First-principles data

Task: estimate the Boltzmann equation in PET-MAD (on a structure that the potential relaxed and DFT didn't) result for NaNbSe2 (space group P6_3/mmc, No. 194) (temperature: 300).
Answer: phonon mean free path at 50% cumulative lattice thermal conductivity at room temperature (BTE, machine-learning potential) 19.1 nm

Task: estimate the PBE result for CrRh2Ti (space group Fm-3m, No. 225).
Answer: cell volume per atom 14.6 A^3/atom

Q: What does r²SCAN give for IInTe (space group P2_1/c, No. 14)?
A: The average electron effective mass is 0.61 m₀.

Q: What does r²SCAN give for Ca4N2S (space group Fd-3m)?
A: The formation energy ΔEcp relative to the most competing phases is 38 meV atom⁻¹.

Task: estimate the rev-vdW-DF2 result for Br6Hf3Se2 (space group P2/m, No. 10).
Answer: calculated energy band gap 0.00 eV

Task: estimate the r2SCAN+D4 result for TaSeS (space group P3m1).
Answer: net spin moment 0.00 μ_B/atom

Task: estimate the r2SCAN+rVV10 result for Na3Sb3SnTe7 (space group R3, No. 146).
Answer: heat of formation -0.50 eV/atom

Q: What does r2SCAN+rVV10 give for C3CaMgP (space group R-3m, No. 166)?
A: The ρ_calc is 2.45 g/cm^3, the formation energy ΔEcp relative to the most competing phases is 9 meV atom⁻¹, the crystal binding energy relative to isolated atoms is 5.66 eV/atom and the D(EF) is 0.13 per eV per atom.

Q: What does rev-vdW-DF2 give for LiB3N3Br (space group P-6)?
A: The calculated energy band gap is 3.85 eV.

Q: What does r²SCAN give for Lu5BCF (space group P-3m1) (remark: the magnetic order is undecided)?
A: The maximum local moment m_max is 0.31 μ_B, the spontaneous magnetization is 0.09 T, the absolute spin polarisation at the Fermi level is 22 % and the E(lowest non-FM order) − E(FM) is -0.1 meV per magnetic atom.

Task: estimate the r2SCAN+rVV10 result for Ca2Ga2O2Se3 (space group P-3m1, No. 164).
Answer: ρ_calc 4.35 g/cm^3, formation energy ΔEcp relative to the most competing phases 66 meV atom⁻¹ and crystal binding energy relative to isolated atoms 4.58 eV/atom

Q: What does HSE06 give for MgSO4·H2O (space group C2/c)?
A: The calculated Eg (direct) is 7.77 eV.

Q: What does r2SCAN, averaged at 300 K give for yttrium dioxymonocyanamide (space group P6_3/mmc, No. 194)?
A: The average hole effective mass is 2.83 m₀.

Q: What does PBE give for CeRh6Si4 (space group P-6m2, No. 187)?
A: The cell volume per atom is 14.8 A^3/atom.

Q: What does r²SCAN give for Cd3Li4Pd (space group I4/mmm, No. 139)?
A: The ρ_calc is 5.99 g/cm^3, the formation energy ΔEcp relative to the most competing phases is 38 meV atom⁻¹, the crystal binding energy relative to isolated atoms is 1.99 eV/atom and the D(EF) is 0.34 per eV per atom.

Task: estimate the r2SCAN, averaged at 300 K result for Al4CO4 (space group I-4).
Answer: average hole effective mass 5.41 m₀